Relaxed structures from a DFT study of these cases:
- Ir in place of one Si atom in the top plane of the Si-terminated Mo3Si(110) surface
- Ir in place of one Si atom 3.2 Å below the Si-terminated Mo3Si(110) surface

They can include metastable forms, forms that only their symmetry keeps from distorting, and reference structures, such as a clean host or a free molecule. Many lattices were held, and may come from another functional. Learned potentials proposed many of the starting structures, and made any amorphous part.

A slab (1 Ir, 36 Mo and 15 Si atoms), relaxed in rev-vdW-DF2 with the first 16 atoms held:
52
Lattice="8.4742 0 0 -2.8247 7.9895 0 0 0 23.9" pbc="T T F"
Si 0 0 5.5
Si 4.237 0 5.5
Si -1.412 3.995 5.5
Si 2.825 3.995 5.5
Mo 6.356 1.498 6.365
Mo 0.706 2.497 6.365
Mo 0.706 5.493 6.365
Mo 3.531 6.491 6.365
Mo 2.119 0 7.23
Mo 3.531 1.997 7.23
Mo 4.943 3.995 7.23
Mo -2.119 5.992 7.23
Mo 7.768 0.499 8.095
Mo -0.706 3.495 8.095
Mo 2.119 4.494 8.095
Mo 2.119 7.49 8.095
Si 1.41 1.999 8.93
Si 5.65 1.997 8.934
Si 0.003 5.99 8.927
Si 4.235 5.994 8.93
Mo 3.51 0.513 9.831
Mo 3.55 3.482 9.84
Mo 6.336 4.509 9.831
Mo -2.103 7.479 9.831
Mo 6.349 0.005 10.678
Mo 7.761 2.002 10.678
Mo 0.713 3.993 10.659
Mo 2.123 5.987 10.659
Mo 2.101 1.501 11.547
Mo 4.934 5.508 11.547
Mo -0.705 6.49 11.541
Mo 4.967 2.48 11.556
Si 8.448 0.019 12.439
Si -1.404 4.013 12.405
Si 2.845 3.98 12.415
Si 1.398 7.976 12.405
Mo 0.791 5.433 13.245
Mo 6.399 1.468 13.336
Mo 0.636 2.563 13.272
Mo 3.445 6.536 13.272
Mo 2.123 0.013 14.113
Mo 3.499 1.981 14.087
Mo 4.948 4.03 14.087
Mo 6.345 5.983 14.113
Mo 7.886 0.416 15.049
Mo -0.806 3.474 15.064
Mo 2.21 4.429 15.065
Mo 2.106 7.591 15.064
Si 0.101 5.921 15.618
Si 1.366 2.038 15.66
Si 4.183 6.022 15.66
Ir 5.635 2.007 15.807

A slab (1 Ir, 36 Mo and 15 Si atoms), relaxed in rev-vdW-DF2 with the first 16 atoms held:
52
Lattice="8.4742 0 0 -2.8247 7.9895 0 0 0 23.9" pbc="T T F"
Si 0 0 5.5
Si 4.237 0 5.5
Si -1.412 3.995 5.5
Si 2.825 3.995 5.5
Mo 6.356 1.498 6.365
Mo 0.706 2.497 6.365
Mo 0.706 5.493 6.365
Mo 3.531 6.491 6.365
Mo 2.119 0 7.23
Mo 3.531 1.997 7.23
Mo 4.943 3.995 7.23
Mo -2.119 5.992 7.23
Mo 7.768 0.499 8.095
Mo -0.706 3.495 8.095
Mo 2.119 4.494 8.095
Mo 2.119 7.49 8.095
Si 1.408 1.999 8.933
Si 5.66 1.99 8.949
Si 4.234 5.996 8.933
Si 0.001 5.992 8.954
Mo 3.513 0.515 9.839
Mo 3.554 3.479 9.826
Mo 6.335 4.506 9.839
Mo -2.096 7.474 9.812
Mo -0.71 2.018 10.668
Mo 0.712 3.988 10.672
Mo 2.126 5.989 10.672
Mo 3.51 7.987 10.668
Mo 2.135 1.505 11.556
Mo 4.951 2.492 11.561
Mo 4.942 5.475 11.556
Mo -0.674 6.469 11.554
Si -1.411 3.998 12.43
Si 2.821 3.997 12.425
Si 1.41 7.987 12.43
Ir -2.815 7.982 12.453
Mo 6.405 1.463 13.277
Mo 0.619 2.569 13.303
Mo 0.778 5.442 13.287
Mo 3.434 6.549 13.303
Mo 3.524 2.003 14.127
Mo 4.935 3.999 14.127
Mo 2.139 0.005 14.174
Mo 6.358 5.972 14.173
Mo 7.882 0.419 15.093
Mo -0.775 3.537 15.097
Mo 2.181 4.45 15.105
Mo 2.057 7.542 15.097
Si 5.727 1.943 15.652
Si 1.35 2.037 15.686
Si 0.058 5.952 15.672
Si 4.179 6.038 15.687
